Computed values

(101) face of alpha-cristobalite SiO2 carrying 4.9 hydroxyls per square nanometre as single silanols, Cl atom (bonded to Al; one of 5 alike) of intact adsorbed Al2Cl6, θ = 0.61 nm⁻² | HSE06 ΔSCF on r2SCAN+rVV10 geometries (remark: its lab check passed, but had no case like this; partly dissociated, with a bond stretched by over 18%; at best metastable, as a reacted form is lower) | Cl 2p3/2 core-level binding energy (CLBE, from the surface's pre-adsorption vacuum level, aligned to one measured peak) 205.22 eV
clean (111) surface of copper, Cl atom (bonded to 3 Cu of the surface) of reacted SiMeCl3 (split into CH3Cl2Si (on Cu) and Cl (on Cu)), θ = 1.14 nm⁻² | r2SCAN ΔSCF on r2SCAN+rVV10 geometries (remark: its lab check passed, but had no case like this; other products may be lower) | EB(Cl 2p3/2) (EF = 0, calibrated to one experimental line) 198.28 eV
clean (0001) surface of cobalt, Cl atom (bonded to 3 Co of the surface; one of 2 alike) of reacted BCl3 (split into BCl (on Co) and 2 × Cl (on Co)), θ = 1.19 nm⁻² | r2SCAN ΔSCF on r2SCAN+rVV10 geometries (remark: its lab check passed, but had no case like this; other products may be lower) | EB(Cl 2p3/2) (EF = 0, calibrated to one experimental line) 198.65 eV
bare Ru(0001), Cl atom (in C3H7Cl2Si; bonded to Si, and to Ru of the surface; one of 2 alike) of reacted Si(nPr)Cl3 (split into C3H7Cl2Si (on Ru) and Cl (on Ru)), coverage 0.99 per nm² | PBEsol ΔSCF on r2SCAN+rVV10 geometries (remark: its lab check passed, but had no case like this; other products may be lower) | EB(Cl 2p3/2) (EF = 0, calibrated to one experimental line) 199.13 eV
bare RuAl(110), Cl atom (bonded to Mo, and to Ru of the surface) of intact adsorbed MoOCl4, coverage 1.00 per nm² | RPBE ΔSCF on r2SCAN+rVV10 geometries (remark: its lab check passed, but had no case like this; at best metastable, as a reacted form is lower) | EB(Cl 2p3/2) (EF = 0, calibrated to one experimental line) 198.38 eV
amorphous Al2O3 with 7.2 OH per nm², Cl atom (bonded to W; one of 4 alike) of intact adsorbed WOCl4, coverage 0.90 per nm² | r2SCAN ΔSCF on r2SCAN+rVV10 geometries (remark: its lab check passed, but had no case like this; one small patch, and a learned potential made the glass; the surface is metastable, as it has a lower form; a bond of the surface opens) | Cl 2p3/2 core-level binding energy (CLBE, from the surface's pre-adsorption vacuum level, aligned to one measured peak) 204.16 eV
clean (111) surface of iridium, Cl atom (bonded to 3 Ir of the surface) of reacted MoOCl4 (split into Cl3MoO (on Ir) and Cl (on Ir)), θ = 0.98 nm⁻² | r2SCAN ΔSCF on r2SCAN+rVV10 geometries (remark: its lab check passed, but had no case like this; other products may be lower) | EB(Cl 2p3/2) (EF = 0, calibrated to one experimental line) 198.72 eV
uncovered (111) face of CoSi2 with a terminal silicon–cobalt–silicon trilayer, Cl atom (in Cl3Ta; bonded to Ta) of reacted TaCl5 (split into Cl3Ta (on Co and Si), Cl (on Si) and Cl (on Co and Si)), θ = 0.91 nm⁻² | RPBE ΔSCF on r2SCAN+rVV10 geometries (remark: its lab check passed, but had no case like this; other products may be lower) | EB(Cl 2p3/2) (EF = 0, calibrated to one experimental line) 198.08 eV